Simulation summary

hexagonal CaGa$_{2}$P$_{2}$ (space group P6$_{3}$/mmc) / r2SCAN / electron band mass 0.35 m₀
orthorhombic IrSiTi (space group Pnma) / r2SCAN / atomic volume 14.5 Å3/atom